Simulation summary

- orthorhombic Pd2B (Pnnm), (110)-oriented surface, 3.5 Å thin film: MGGAC density of states within about 0.2 eV of the Fermi energy 0.450 states/eV per atom